DFT results

r2SCAN gives an O atom (bonded to 1 In, 1 Ga and 2 Zn; 3.26 Å from the defect) at an O vacancy holding one H (charge +1; as H on metal; the missing O was bonded to 1 In, 1 Ga and 1 Zn; nearest metals Ga at 2.0 Å, In at 2.3 Å, Zn at 2.5 Å, Ga at 2.8 Å and Ga at 3.2 Å) in non-crystalline InGaZnO₄ (remark: such values missed their lab check; a learned potential made the glass) an oxygen-17 quadrupolar coupling C_Q of 1.73 MHz and a quadrupolar asymmetry parameter ηQ of 0.76.